Task: estimate the MACE-MPA-0 (machine-learned potential) result for an O-for-N substitution in MgNSr3 in Pm-3m (1 out of 8).
Answer: substitution energy -3.95 eV

Q: What does MACE-MPA-0 (machine-learned potential) give for In2MoO8Te in Cmmm (remark: without LO-TO splitting)?
A: The top optical phonon is 701 cm⁻¹.